First-principles data

| crystal | space group | system | functional | remark | heat of solution of bulk titanium at the Pt-rich limit [eV] | heat of solution of bulk titanium at the Al-rich limit [eV] |
|---|---|---|---|---|---|---|
| PtAl2 | Fm-3m, #225 | titanium dopant on an aluminum site, chemical-potential range limited by precipitation of the pure elements or by vacancies forming spontaneously, without other compounds as competing phases | PBEsol on r2SCAN geometries | not checked against measurements | -0.79 | 0.51 |